Simulation summary

* SrTeO4 (Pbcn): r2SCAN Sr rms displacement from equilibrium along a, ⟨u_a²⟩^(1/2), at 298 K 0.087 Å, √⟨u_b²⟩ of Sr at 298 K 0.085 Å, rms displacement of Sr along c at 298 K 0.118 Å, Te rms displacement from equilibrium along a, ⟨u_a²⟩^(1/2), at 298 K 0.082 Å, √⟨u_b²⟩ of Te at 298 K 0.075 Å, rms displacement of Te along c at 298 K 0.065 Å
* YNbO4 (P2/c): r2SCAN energy above the convex hull 0.0 meV per atom, cohesive energy (E_coh) 7.11 eV per atom, calculated density 5.57 g/cm3 [lab value: YNbO4 (β-fergusonite, C2/c): density 5.57 g/cm³ (calculated from cell)]
* triple perovskite Ba3CoNb2O9: r2SCAN+U and HSE06 frequency ω of the strongest infrared-active mode 197 cm⁻¹, maximum IR mode intensity 5715 km/mol, total intensity of the IR-active modes 19301 km/mol, highest LO frequency of the IR-active modes 787 cm⁻¹
* orthorhombic MnCoSi: r2SCAN Δa/a_0 in percent at a ΔV/V_0 of 1% 0.51, percentage b-axis strain at 1% volumetric strain 0.36, percent expansion of the c axis for 1% volume expansion 0.13